Relaxed structures from a DFT study of Si substituting for Ta at the (10-11) twin boundary in WC-type TaN

They can include metastable forms and reference structures, such as a clean host or a free molecule. Learned potentials proposed many of the starting structures, and made any amorphous part.

A periodic cell (N64SiTa63), relaxed in r2SCAN:
128
Lattice="11.746 0 0 -5.873 10.1724 0 0 0 11.539" pbc="T T T"
Si 0.001 0 0.346
N 4.396 0.848 1.434
N 7.354 0.848 1.434
N 0.002 3.384 1.44
N 2.93 3.386 1.434
N 5.874 3.393 1.435
N 8.819 3.386 1.434
N -1.468 5.936 1.437
N 1.471 5.936 1.437
N 4.409 5.947 1.434
N 7.34 5.947 1.434
N -2.943 8.484 1.44
N 0.002 8.481 1.437
N 2.946 8.484 1.44
N 1.453 0.841 1.512
N 10.296 0.841 1.511
N 5.874 8.499 1.511
Ta 0.002 0.003 2.948
Ta 2.938 0.004 2.89
Ta 5.875 0.003 2.879
Ta 8.811 0.004 2.89
Ta -1.468 2.545 2.89
Ta 1.472 2.545 2.89
Ta 4.405 2.545 2.88
Ta 7.344 2.545 2.88
Ta -2.935 5.088 2.879
Ta 0.002 5.089 2.881
Ta 2.939 5.088 2.879
Ta 5.875 5.09 2.88
Ta -4.404 7.631 2.89
Ta -1.467 7.632 2.881
Ta 1.47 7.632 2.881
Ta 4.408 7.631 2.89
N 4.407 0.849 4.324
N 7.342 0.85 4.324
N 1.475 0.853 4.347
N 10.275 0.853 4.347
N 0.002 3.395 4.328
N 2.938 3.394 4.324
N 5.875 3.393 4.321
N 8.812 3.394 4.324
N -1.467 5.937 4.322
N 1.47 5.937 4.322
N 4.405 5.936 4.324
N 7.344 5.936 4.324
N -2.933 8.479 4.328
N 0.002 8.479 4.322
N 2.937 8.479 4.328
N 5.875 8.474 4.347
Ta 0.002 0.003 5.8
Ta 2.94 0.002 5.773
Ta 5.875 0.003 5.766
Ta 8.809 0.002 5.773
Ta -1.467 2.548 5.773
Ta 1.47 2.548 5.773
Ta 4.407 2.546 5.766
Ta 7.342 2.546 5.766
Ta -2.936 5.088 5.766
Ta 0.002 5.089 5.767
Ta 2.939 5.088 5.766
Ta 5.875 5.088 5.766
Ta -4.401 7.63 5.773
Ta -1.466 7.632 5.767
Ta 1.47 7.632 5.767
Ta 4.405 7.63 5.773
N 1.473 0.852 7.215
N 4.411 0.852 7.206
N 7.339 0.852 7.206
N 10.277 0.852 7.215
N 0.002 3.397 7.204
N 2.942 3.396 7.206
N 5.875 3.393 7.206
N 8.808 3.396 7.206
N -1.466 5.937 7.21
N 1.47 5.937 7.21
N 4.406 5.932 7.206
N 7.343 5.932 7.206
N -2.932 8.478 7.205
N 0.002 8.479 7.21
N 2.935 8.478 7.205
N 5.875 8.476 7.215
Ta 2.942 0.013 8.649
Ta 8.808 0.013 8.649
Ta 1.48 2.544 8.649
Ta 10.269 2.544 8.649
Ta 4.413 7.624 8.649
Ta 7.336 7.624 8.649
Ta 0.002 0.003 8.698
Ta 5.875 0.004 8.653
Ta 4.41 2.548 8.652
Ta 7.339 2.548 8.652
Ta -2.936 5.088 8.653
Ta 0.002 5.089 8.653
Ta 2.939 5.088 8.653
Ta 5.875 5.084 8.652
Ta -1.466 7.632 8.653
Ta 1.47 7.632 8.653
N 1.533 0.887 9.998
N 10.216 0.887 9.998
N 5.875 8.407 9.999
N 4.408 0.851 10.099
N 7.341 0.851 10.1
N 0.002 3.388 10.096
N 2.94 3.395 10.099
N 5.875 3.394 10.101
N 8.81 3.395 10.099
N -1.468 5.936 10.099
N 1.471 5.936 10.099
N 4.406 5.935 10.099
N 7.344 5.935 10.099
N -2.94 8.483 10.096
N 0.002 8.482 10.099
N 2.943 8.483 10.096
Ta 2.888 0.002 11.528
Ta 5.875 0.005 11.536
Ta 8.861 0.002 11.528
Ta -1.441 2.503 11.528
Ta 1.444 2.503 11.528
Ta 4.4 2.542 11.535
Ta 7.35 2.542 11.535
Ta -2.937 5.088 11.537
Ta 0.002 5.082 11.537
Ta 2.94 5.088 11.536
Ta 5.875 5.096 11.535
Ta -1.472 7.636 11.537
Ta 1.476 7.636 11.537
Ta -4.427 7.675 11.528
Ta 4.43 7.675 11.528

A periodic cell (N64SiTa63), relaxed in r2SCAN:
128
Lattice="11.746 0 0 -5.873 10.1724 0 0 0 11.539" pbc="T T T"
N 4.409 0.877 1.422
N 7.341 0.877 1.422
N 0.002 3.414 1.425
N 2.94 3.422 1.422
N 5.875 3.42 1.42
N 8.81 3.422 1.422
N -1.468 5.962 1.422
N 1.472 5.962 1.423
N 4.406 5.961 1.422
N 7.344 5.961 1.422
N -2.94 8.509 1.425
N 0.002 8.508 1.422
N 2.944 8.509 1.425
N 1.534 0.913 1.523
N 10.217 0.913 1.523
N 5.876 8.434 1.523
Ta 0.002 0.03 2.823
Ta 2.942 0.039 2.873
Ta 5.875 0.03 2.869
Ta 8.808 0.039 2.873
Ta -1.476 2.57 2.873
Ta 1.48 2.571 2.873
Ta 4.411 2.575 2.87
Ta 7.339 2.575 2.87
Ta -2.935 5.115 2.869
Ta 0.002 5.116 2.869
Ta 2.94 5.115 2.869
Ta 5.875 5.111 2.87
Ta -4.409 7.651 2.873
Ta -1.466 7.658 2.869
Ta 1.47 7.658 2.869
Ta 4.414 7.651 2.873
N 1.473 0.879 4.306
N 4.411 0.879 4.316
N 7.339 0.879 4.316
N 10.277 0.879 4.306
N 0.002 3.424 4.317
N 2.942 3.423 4.316
N 5.875 3.42 4.315
N 8.808 3.423 4.316
N -1.466 5.963 4.312
N 1.47 5.963 4.312
N 4.406 5.959 4.316
N 7.344 5.959 4.316
N -2.931 8.504 4.317
N 0.002 8.506 4.312
N 2.936 8.504 4.317
N 5.875 8.502 4.306
Ta 0.002 0.029 5.722
Ta 2.941 0.028 5.748
Ta 8.809 0.028 5.748
Ta -1.467 2.575 5.748
Ta 1.471 2.575 5.748
Ta -4.401 7.657 5.748
Ta 4.405 7.657 5.748
Ta 5.875 0.03 5.755
Ta 4.408 2.573 5.756
Ta 7.342 2.573 5.756
Ta -2.935 5.115 5.755
Ta 0.002 5.115 5.754
Ta 2.939 5.115 5.755
Ta 5.875 5.114 5.756
Ta -1.466 7.658 5.754
Ta 1.47 7.658 5.754
N 1.475 0.88 7.175
N 4.408 0.876 7.198
N 7.343 0.876 7.197
N 10.275 0.879 7.175
N 0.002 3.422 7.194
N 2.938 3.421 7.198
N 5.875 3.42 7.201
N 8.812 3.421 7.197
N -1.466 5.963 7.2
N 1.47 5.963 7.2
N 4.406 5.963 7.198
N 7.345 5.963 7.198
N -2.933 8.505 7.194
N 0.002 8.506 7.2
N 2.937 8.505 7.194
N 5.875 8.501 7.175
Ta 0.002 0.029 8.575
Ta 2.939 0.031 8.632
Ta 5.875 0.03 8.642
Ta 8.811 0.031 8.632
Ta -1.468 2.572 8.632
Ta 1.472 2.572 8.632
Ta 4.406 2.572 8.642
Ta 7.344 2.572 8.642
Ta -2.935 5.115 8.642
Ta 0.002 5.115 8.64
Ta 2.939 5.115 8.642
Ta 5.875 5.117 8.642
Ta -4.404 7.657 8.632
Ta -1.466 7.659 8.64
Ta 1.471 7.659 8.64
Ta 4.408 7.658 8.632
N 1.453 0.866 10.011
N 10.296 0.868 10.01
N 5.876 8.527 10.012
N 4.396 0.874 10.088
N 7.354 0.874 10.088
N 0.002 3.411 10.082
N 2.931 3.412 10.088
N 5.875 3.42 10.086
N 8.82 3.412 10.088
N -1.467 5.962 10.085
N 1.472 5.962 10.085
N 4.41 5.974 10.088
N 7.341 5.974 10.088
N -2.942 8.511 10.082
N 0.002 8.508 10.085
N 2.947 8.511 10.082
Si 0.003 0.025 11.177
Ta 2.889 0.028 11.533
Ta 5.875 0.032 11.524
Ta 8.862 0.028 11.533
Ta -1.44 2.529 11.533
Ta 1.445 2.53 11.533
Ta 4.4 2.568 11.525
Ta 7.35 2.568 11.525
Ta -2.936 5.114 11.524
Ta 0.002 5.109 11.524
Ta 2.941 5.114 11.524
Ta 5.875 5.123 11.525
Ta -4.426 7.702 11.533
Ta -1.472 7.662 11.524
Ta 1.476 7.662 11.524
Ta 4.43 7.702 11.533

A periodic cell (N128SiTa127), relaxed in r2SCAN with the first 32 atoms held:
256
Lattice="5.873 7.6913 0 -5.873 7.6913 0 0 0 31.0727" pbc="T T T"
Ta -2.202 4.762 1.117
Ta 0.734 4.762 1.117
Ta -3.671 8.607 1.117
Ta -0.734 8.608 1.117
Ta 2.202 8.608 1.117
Ta 5.139 8.608 1.117
Ta -2.202 12.453 1.117
Ta 0.734 12.453 1.117
N -0.734 3.055 1.439
N 2.202 3.055 1.439
N -5.139 6.901 1.439
N -2.202 6.9 1.439
N 0.734 6.9 1.439
N 3.671 6.901 1.439
N -0.734 10.746 1.439
N 2.202 10.746 1.439
Ta -0.734 2.701 30.056
Ta -2.202 6.546 30.056
Ta 0.734 6.546 30.056
Ta 3.671 6.547 30.056
Ta -3.671 10.392 30.056
Ta -0.734 10.392 30.056
Ta 2.202 10.392 30.056
Ta 0.734 14.238 30.056
N -2.202 4.237 30.194
N 0.734 4.237 30.194
N -3.671 8.083 30.194
N -0.734 8.083 30.194
N 2.202 8.083 30.194
N 5.139 8.083 30.194
N -2.202 11.928 30.194
N 0.734 11.928 30.194
Ta 0.734 2.598 3.018
Ta -3.671 6.444 3.018
Ta -0.734 6.444 3.018
Ta 2.202 6.444 3.018
Ta -2.202 10.289 3.018
Ta 0.734 10.289 3.019
Ta 3.671 10.289 3.018
Ta -0.734 14.135 3.018
N -2.202 4.802 3.368
N 0.734 4.802 3.368
N -3.671 8.647 3.368
N -0.734 8.647 3.368
N 2.202 8.647 3.368
N 5.139 8.648 3.368
N -2.202 12.493 3.368
N 0.734 12.493 3.368
Ta -0.734 4.291 4.943
Ta 2.203 4.291 4.943
Ta -5.139 8.137 4.943
Ta -2.202 8.137 4.943
Ta 0.734 8.137 4.943
Ta 3.671 8.137 4.943
Ta -0.734 11.983 4.943
Ta 2.203 11.983 4.943
N 0.734 2.651 5.259
N -3.67 6.497 5.259
N -0.734 6.497 5.259
N 2.203 6.497 5.259
N -2.202 10.343 5.259
N 0.735 10.342 5.259
N 3.671 10.342 5.259
N -0.734 14.188 5.259
Ta -0.734 2.136 6.85
Ta -0.733 9.828 6.85
Ta 2.203 9.827 6.85
Ta -2.202 5.982 6.85
Ta 0.735 5.981 6.851
Ta 3.671 5.981 6.851
Ta -3.67 9.828 6.85
Ta 0.734 13.673 6.85
N -0.734 4.34 7.169
N 2.203 4.341 7.169
N -5.139 8.186 7.169
N -2.202 8.186 7.169
N 0.735 8.185 7.169
N 3.671 8.185 7.169
N -0.733 12.031 7.169
N 2.203 12.031 7.169
Ta -2.202 3.825 8.759
Ta 0.735 3.826 8.76
Ta -3.67 7.671 8.758
Ta -0.734 7.67 8.759
Ta 2.203 7.668 8.76
Ta 5.14 7.67 8.759
Ta -2.202 11.518 8.76
Ta 0.735 11.516 8.759
N -0.736 2.186 9.073
N -2.202 6.03 9.078
N 0.736 6.029 9.081
N 3.67 6.029 9.081
N -3.67 9.88 9.072
N -0.731 9.877 9.073
N 2.203 9.874 9.075
N 0.735 13.721 9.078
Ta 0.728 1.672 10.667
Ta -3.67 5.512 10.669
Ta -0.738 5.516 10.675
Ta 2.203 5.506 10.676
Ta -2.194 9.363 10.667
Ta 0.738 9.354 10.664
Ta 3.668 9.354 10.664
Ta -0.729 13.208 10.675
N -2.205 3.875 10.987
N 0.732 3.876 10.988
N -3.67 7.717 10.982
N -0.733 7.718 10.984
N 2.203 7.717 10.988
N 5.139 7.718 10.984
N -2.198 11.567 10.988
N 0.738 11.566 10.987
Ta 2.203 3.347 12.597
Ta -0.733 3.354 12.569
Ta -5.115 7.227 12.579
Ta -2.224 7.227 12.578
Ta 0.728 7.212 12.58
Ta 3.679 7.212 12.58
Ta -0.733 11.046 12.569
Ta 2.203 11.046 12.579
N 0.681 1.754 12.834
N -2.148 9.446 12.834
N -3.67 5.558 12.911
N -0.745 5.574 12.916
N 2.203 5.578 12.915
N 0.735 9.402 12.919
N 3.672 9.402 12.919
N -0.721 13.266 12.915
Ta -0.679 1.181 14.508
Ta -2.207 5.007 14.525
Ta 0.726 5.038 14.519
Ta 3.681 5.038 14.519
Ta -0.787 8.873 14.508
Ta 2.203 8.857 14.524
Ta 0.741 12.699 14.524
N 2.203 3.617 14.643
N -0.737 3.469 14.656
N -5.096 7.304 14.71
N -2.243 7.304 14.71
N 0.708 7.354 14.661
N 3.7 7.354 14.661
Si -3.669 8.417 14.656
N -0.728 11.161 14.656
N 2.204 11.159 14.662
Ta -3.67 10.473 16.487
Ta -0.75 2.921 16.651
Ta -2.194 6.726 16.699
Ta 0.737 6.756 16.656
Ta 3.67 6.756 16.657
Ta -0.716 10.613 16.651
Ta 2.204 10.607 16.661
Ta 0.728 14.417 16.699
N -2.201 4.609 16.997
N 0.738 4.594 16.963
N -0.727 8.458 16.985
N 2.204 8.467 16.975
N 5.135 8.458 16.985
N -2.204 12.285 16.963
N 0.736 12.3 16.998
N -3.669 8.37 17.092
Ta 2.204 5.046 18.52
Ta 0.738 1.228 18.554
Ta -3.669 5.067 18.576
Ta -0.722 5.067 18.56
Ta -2.203 8.92 18.554
Ta 0.736 8.92 18.552
Ta 3.671 8.92 18.552
Ta -0.744 12.758 18.56
N -0.734 2.871 18.901
N -2.194 6.708 18.919
N 0.741 6.709 18.899
N 3.666 6.709 18.899
N -3.67 10.542 18.878
N -0.732 10.562 18.901
N 2.204 10.56 18.91
N 0.728 14.399 18.919
Ta -2.199 3.384 20.482
Ta 0.739 3.383 20.472
Ta -3.67 7.232 20.486
Ta -0.729 7.231 20.48
Ta 2.203 7.225 20.472
Ta 5.136 7.231 20.48
Ta -2.205 11.075 20.472
Ta 0.733 11.076 20.482
N 0.735 1.182 20.797
N -3.67 5.026 20.805
N -0.729 5.026 20.799
N 2.203 5.023 20.785
N -2.201 8.873 20.796
N 0.736 8.871 20.796
N 3.671 8.871 20.796
N -0.737 12.717 20.799
Ta -0.733 1.705 22.385
Ta 0.737 5.549 22.383
Ta 3.67 5.549 22.383
Ta -2.2 5.55 22.388
Ta -3.67 9.397 22.385
Ta -0.734 9.396 22.385
Ta 2.203 9.394 22.384
Ta 0.733 13.242 22.388
N -2.201 3.348 22.707
N 0.736 3.348 22.705
N -3.67 7.193 22.709
N -0.732 7.193 22.707
N 2.203 7.192 22.704
N 5.139 7.193 22.707
N -2.203 11.039 22.705
N 0.734 11.039 22.707
Ta -0.733 3.871 24.294
Ta 2.203 3.871 24.294
Ta -5.139 7.718 24.295
Ta -2.202 7.717 24.295
Ta 0.735 7.716 24.294
Ta 3.671 7.716 24.293
Ta -0.734 11.562 24.294
Ta 2.203 11.562 24.295
N -0.734 1.668 24.614
N -2.202 5.514 24.615
N 0.735 5.513 24.613
N 3.671 5.513 24.613
N -3.67 9.36 24.614
N -0.734 9.359 24.614
N 2.203 9.359 24.614
N 0.734 13.205 24.615
Ta 0.735 2.194 26.203
Ta -3.67 6.04 26.203
Ta -0.734 6.04 26.203
Ta 2.203 6.04 26.202
Ta -2.202 9.886 26.203
Ta 0.734 9.885 26.202
Ta 3.671 9.885 26.202
Ta -0.734 13.731 26.203
N -0.734 3.832 26.523
N 2.203 3.833 26.523
N -5.139 7.678 26.523
N -2.202 7.678 26.523
N 0.735 7.678 26.522
N 3.671 7.678 26.522
N -0.734 11.524 26.523
N 2.203 11.524 26.523
Ta -2.202 4.351 28.114
Ta 0.734 4.352 28.114
Ta -3.67 8.197 28.114
Ta -0.734 8.197 28.114
Ta 2.203 8.197 28.114
Ta 5.139 8.197 28.114
Ta -2.202 12.043 28.114
Ta 0.734 12.043 28.114
N 0.734 2.156 28.449
N -3.67 6.002 28.45
N -0.734 6.002 28.449
N 2.203 6.002 28.449
N -2.202 9.847 28.449
N 0.734 9.847 28.449
N 3.671 9.847 28.449
N -0.734 13.693 28.449

A periodic cell (N128SiTa127), relaxed in r2SCAN with the first 32 atoms held:
256
Lattice="5.873 7.6913 0 -5.873 7.6913 0 0 0 31.0727" pbc="T T T"
Ta -2.202 4.762 1.117
Ta 0.734 4.762 1.117
Ta -3.671 8.607 1.117
Ta -0.734 8.608 1.117
Ta 2.202 8.608 1.117
Ta 5.139 8.608 1.117
Ta -2.202 12.453 1.117
Ta 0.734 12.453 1.117
N -0.734 3.055 1.439
N 2.202 3.055 1.439
N -5.139 6.901 1.439
N -2.202 6.9 1.439
N 0.734 6.9 1.439
N 3.671 6.901 1.439
N -0.734 10.746 1.439
N 2.202 10.746 1.439
Ta -0.734 2.701 30.056
Ta -2.202 6.546 30.056
Ta 0.734 6.546 30.056
Ta 3.671 6.547 30.056
Ta -3.671 10.392 30.056
Ta -0.734 10.392 30.056
Ta 2.202 10.392 30.056
Ta 0.734 14.238 30.056
N -2.202 4.237 30.194
N 0.734 4.237 30.194
N -3.671 8.083 30.194
N -0.734 8.083 30.194
N 2.202 8.083 30.194
N 5.139 8.083 30.194
N -2.202 11.928 30.194
N 0.734 11.928 30.194
Ta 0.734 2.591 3.021
Ta -3.671 6.436 3.021
Ta -0.734 6.436 3.021
Ta 2.202 6.436 3.021
Ta -2.203 10.282 3.021
Ta 0.734 10.282 3.021
Ta 3.671 10.282 3.021
Ta -0.734 14.128 3.021
N -2.202 4.794 3.371
N 0.734 4.794 3.371
N -3.671 8.639 3.371
N -0.734 8.639 3.371
N 2.202 8.639 3.371
N 5.139 8.639 3.371
N -2.202 12.485 3.371
N 0.734 12.485 3.371
Ta -0.734 4.276 4.948
Ta 2.203 4.277 4.947
Ta -5.139 8.122 4.947
Ta -2.202 8.122 4.947
Ta 0.735 8.122 4.947
Ta 3.671 8.122 4.947
Ta -0.734 11.968 4.947
Ta 2.203 11.968 4.947
N 0.734 2.635 5.265
N -3.67 6.481 5.265
N -0.734 6.481 5.265
N 2.203 6.481 5.265
N -2.202 10.326 5.264
N 0.735 10.326 5.264
N 3.671 10.327 5.265
N -0.734 14.172 5.264
Ta -0.734 2.114 6.857
Ta -2.202 5.959 6.857
Ta 0.735 5.959 6.857
Ta 3.671 5.96 6.856
Ta -3.671 9.805 6.857
Ta -0.734 9.805 6.856
Ta 2.203 9.805 6.857
Ta 0.735 13.651 6.856
N -0.734 4.316 7.178
N 2.202 4.316 7.177
N -5.139 8.163 7.177
N -2.203 8.162 7.177
N 0.735 8.162 7.177
N 3.672 8.163 7.177
N -0.734 12.008 7.176
N 2.204 12.008 7.177
Ta -2.201 3.795 8.771
Ta 0.733 3.795 8.771
Ta -3.671 7.641 8.768
Ta -0.734 7.638 8.768
Ta 2.204 7.641 8.768
Ta 5.139 7.643 8.769
Ta -2.203 11.487 8.766
Ta 0.735 11.487 8.766
N -0.734 2.155 9.091
N -2.2 5.997 9.089
N 0.733 5.997 9.089
N 3.671 6 9.086
N -3.673 9.845 9.088
N -0.734 9.844 9.084
N 2.206 9.844 9.088
N 0.735 13.691 9.086
Ta 0.73 1.634 10.686
Ta -3.67 5.475 10.678
Ta -0.733 5.467 10.686
Ta 2.203 5.475 10.678
Ta -2.203 9.32 10.673
Ta 0.736 9.32 10.673
Ta 3.676 9.325 10.686
Ta -0.733 13.168 10.675
N -2.192 3.832 11.012
N 0.725 3.832 11.012
N -3.673 7.684 10.996
N -0.733 7.679 10.993
N 2.206 7.684 10.996
N 5.14 7.687 11
N -2.204 11.529 10.991
N 0.738 11.528 10.991
Ta -0.733 3.311 12.648
Ta 2.197 3.316 12.585
Ta -5.145 7.172 12.592
Ta -2.203 7.162 12.583
Ta 0.736 7.162 12.583
Ta 3.679 7.172 12.592
Ta -0.733 11.012 12.577
Ta 2.209 11.008 12.585
N 0.728 1.674 12.949
N -3.671 5.514 12.92
N -0.733 5.509 12.941
N 2.205 5.514 12.92
N -2.2 9.359 12.911
N 0.733 9.36 12.911
N 3.679 9.365 12.949
N -0.733 13.205 12.917
Ta -2.205 4.982 14.54
Ta 0.738 4.982 14.539
Ta 3.668 4.966 14.52
Ta -3.659 8.812 14.519
Ta -0.733 8.822 14.514
Ta 2.193 8.812 14.519
Ta 0.739 12.658 14.52
Ta -0.733 1.11 14.624
N 2.198 3.43 14.658
N -5.14 7.26 14.663
N -2.195 7.28 14.657
N 0.729 7.28 14.657
N 3.674 7.26 14.663
N -0.733 11.125 14.653
N 2.208 11.122 14.658
N -0.733 3.462 14.857
Ta 2.178 2.926 16.641
Ta -5.146 6.751 16.65
Ta 3.68 6.751 16.65
Ta -0.733 10.619 16.649
Ta 2.23 10.618 16.642
Si -0.734 3.232 16.715
Ta -2.191 6.789 16.652
Ta 0.726 6.789 16.652
N 5.14 8.27 16.929
N -2.159 4.648 16.964
N 0.693 4.648 16.964
N -3.68 8.495 16.955
N -0.733 8.494 16.979
N 2.215 8.495 16.955
N -2.21 12.304 16.966
N 0.744 12.305 16.966
Ta 0.698 1.286 18.49
Ta -3.662 5.102 18.543
Ta 2.196 5.102 18.543
Ta -2.212 8.957 18.547
Ta 0.746 8.957 18.547
Ta 3.709 8.977 18.49
Ta -0.733 5.129 18.573
Ta -0.733 12.782 18.551
N 2.188 2.901 18.891
N -0.733 2.958 18.913
N -5.135 6.743 18.892
N 3.669 6.743 18.892
N -2.207 6.761 18.9
N 0.741 6.761 18.9
N -0.733 10.589 18.896
N 2.218 10.592 18.891
Ta -2.198 3.42 20.467
Ta 0.732 3.42 20.467
Ta -3.679 7.272 20.459
Ta -0.733 7.275 20.475
Ta 2.213 7.272 20.459
Ta 5.14 7.271 20.452
Ta -2.203 11.111 20.469
Ta 0.737 11.111 20.469
N 0.73 1.22 20.764
N -3.669 5.064 20.785
N -0.733 5.071 20.797
N 2.203 5.064 20.785
N -2.206 8.909 20.785
N 0.74 8.909 20.785
N 3.677 8.912 20.764
N -0.733 12.752 20.786
Ta -0.733 1.734 22.371
Ta -2.204 5.583 22.377
Ta 0.737 5.583 22.377
Ta 3.673 5.582 22.373
Ta -3.672 9.427 22.373
Ta -0.733 9.428 22.378
Ta 2.206 9.427 22.373
Ta 0.734 13.274 22.373
N -2.202 3.379 22.695
N 0.735 3.378 22.695
N -3.672 7.224 22.693
N -0.733 7.225 22.698
N 2.206 7.224 22.693
N 5.14 7.224 22.691
N -2.202 11.068 22.696
N 0.736 11.068 22.696
Ta -0.734 3.894 24.286
Ta 2.203 3.895 24.286
Ta -5.139 7.741 24.285
Ta -2.203 7.741 24.287
Ta 0.736 7.741 24.287
Ta 3.672 7.741 24.285
Ta -0.734 11.587 24.286
Ta 2.203 11.586 24.286
N -0.734 1.691 24.604
N -2.202 5.537 24.606
N 0.735 5.537 24.606
N 3.671 5.537 24.605
N -3.671 9.382 24.605
N -0.734 9.382 24.607
N 2.203 9.382 24.605
N 0.734 13.228 24.605
Ta 0.734 2.21 26.197
Ta -3.671 6.056 26.197
Ta -0.734 6.056 26.197
Ta 2.203 6.056 26.197
Ta -2.202 9.902 26.197
Ta 0.735 9.902 26.197
Ta 3.671 9.901 26.197
Ta -0.734 13.747 26.197
N -0.734 3.847 26.517
N 2.203 3.847 26.517
N -5.139 7.693 26.517
N -2.202 7.693 26.517
N 0.735 7.693 26.517
N 3.671 7.693 26.517
N -0.734 11.539 26.517
N 2.203 11.539 26.517
Ta -2.202 4.36 28.112
Ta 0.734 4.36 28.112
Ta -3.671 8.206 28.112
Ta -0.734 8.206 28.112
Ta 2.203 8.206 28.112
Ta 5.139 8.206 28.112
Ta -2.202 12.051 28.112
Ta 0.734 12.051 28.112
N 0.734 2.162 28.446
N -3.67 6.008 28.446
N -0.734 6.008 28.446
N 2.203 6.008 28.446
N -2.202 9.854 28.446
N 0.734 9.854 28.446
N 3.671 9.854 28.446
N -0.734 13.699 28.446
